MgNi2Ti2 (space group P4/mbm) by DFT (r2SCAN) → unscreened plasma energy of free electrons 3.09 eV, least unscreened plasma energy over polarisations 2.51 eV, lowest plasmon 14.59 eV, sunlight absorbed by an opaque piece 42 %, daylight through a 10 nm film 19 %, width of hyperbolic range 0.00 eV
SrCa2GaO (space group P4/mmm) by DFT (r2SCAN) → unscreened plasma energy of free electrons 3.27 eV, least unscreened plasma energy over polarisations 1.97 eV, lowest plasmon 8.21 eV, sunlight absorbed by an opaque piece 60 %, daylight through a 10 nm film 41 %, width of hyperbolic range 0.62 eV
GaMn2Ti3 (space group P4/mmm) by DFT (r2SCAN) → unscreened plasma energy of free electrons 3.23 eV, least unscreened plasma energy over polarisations 1.84 eV, lowest plasmon 15.88 eV, sunlight absorbed by an opaque piece 44 %, daylight through a 10 nm film 10 %, width of hyperbolic range 0.04 eV
Au3HfTe4 (space group P-43m) by r2SCAN+rVV10 → unscreened plasma energy of free electrons 2.80 eV, lowest plasmon 13.65 eV, sunlight absorbed by an opaque piece 67 %, daylight through a 10 nm film 44 %, mean interband ε2 from 800 to 2500 nm 5.2
B4MoTa2Ti3 (space group Amm2) by DFT (r2SCAN) → unscreened plasma energy of free electrons 4.05 eV, least unscreened plasma energy over polarisations 3.53 eV, lowest plasmon 22.18 eV, sunlight absorbed by an opaque piece 45 %, daylight through a 10 nm film 20 %, width of hyperbolic range 0.00 eV
SrScIn2 (space group P4/mmm) by DFT (r2SCAN) → unscreened plasma energy of free electrons 4.38 eV, least unscreened plasma energy over polarisations 3.21 eV, lowest plasmon 11.38 eV, plasmonic quality −ε1/ε2 at 633 nm 0.15, sunlight absorbed by an opaque piece 41 %, daylight through a 10 nm film 24 %
Ga2La3Ni6 (space group Im-3m) by DFT (r2SCAN) → unscreened plasma energy of free electrons 1.84 eV, lowest plasmon 12.96 eV, plasmonic quality −ε1/ε2 at 633 nm 0.46, sunlight absorbed by an opaque piece 38 %, daylight through a 10 nm film 23 %, mean interband ε2 from 800 to 2500 nm 48
Co2IrRuTa2Zn2 (space group P-4m2) by DFT (r2SCAN) → unscreened plasma energy of free electrons 3.51 eV, least unscreened plasma energy over polarisations 3.19 eV, lowest plasmon 16.25 eV, sunlight absorbed by an opaque piece 49 %, daylight through a 10 nm film 20 %, width of hyperbolic range 0.00 eV
EuCr2As2 (space group I4/mmm) by DFT (r2SCAN) → unscreened plasma energy of free electrons 2.76 eV, least unscreened plasma energy over polarisations 1.99 eV, lowest plasmon 15.41 eV, sunlight absorbed by an opaque piece 56 %, daylight through a 10 nm film 42 %, width of hyperbolic range 0.00 eV
Ge2Nb2Sc (space group P4/mbm) by DFT (r2SCAN) → unscreened plasma energy of free electrons 3.18 eV, least unscreened plasma energy over polarisations 1.65 eV, lowest plasmon 18.55 eV, sunlight absorbed by an opaque piece 46 %, daylight through a 10 nm film 21 %, width of hyperbolic range 0.27 eV
Al2Pd7Sr3 (space group R-3m) by DFT (r2SCAN) → unscreened plasma energy of free electrons 3.53 eV, least unscreened plasma energy over polarisations 2.95 eV, lowest plasmon 7.69 eV, plasmonic quality −ε1/ε2 at 633 nm 0.31, sunlight absorbed by an opaque piece 39 %, daylight through a 10 nm film 30 %
AuCoTh2 (space group P21/m) by DFT (r2SCAN) → unscreened plasma energy of free electrons 3.91 eV, least unscreened plasma energy over polarisations 3.60 eV, lowest plasmon 13.18 eV, plasmonic quality −ε1/ε2 at 633 nm 0.21, sunlight absorbed by an opaque piece 35 %, daylight through a 10 nm film 19 %
Co4Fe2GaSi (space group R-3m) by DFT (r2SCAN) → unscreened plasma energy of free electrons 5.66 eV, least unscreened plasma energy over polarisations 5.30 eV, lowest plasmon 1.22 eV, width of clear window above plasmon 0.00 eV, sunlight absorbed by an opaque piece 41 %, daylight through a 10 nm film 12 %
NiPt3Sc2 (space group Cmmm) by DFT (r2SCAN) → unscreened plasma energy of free electrons 4.26 eV, least unscreened plasma energy over polarisations 3.72 eV, lowest plasmon 12.21 eV, sunlight absorbed by an opaque piece 43 %, daylight through a 10 nm film 17 %, width of hyperbolic range 0.00 eV
Cu2Si2Sr (space group I4/mmm) by DFT (r2SCAN) → unscreened plasma energy of free electrons 5.82 eV, least unscreened plasma energy over polarisations 5.44 eV, lowest plasmon 14.39 eV, sunlight absorbed by an opaque piece 44 %, daylight through a 10 nm film 43 %, width of hyperbolic range 0.00 eV
B2Ir2Pt (space group I4/mmm) by DFT (r2SCAN) → unscreened plasma energy of free electrons 6.50 eV, least unscreened plasma energy over polarisations 1.67 eV, lowest plasmon 12.16 eV, plasmonic quality −ε1/ε2 at 633 nm 0.28, sunlight absorbed by an opaque piece 32 %, daylight through a 10 nm film 23 %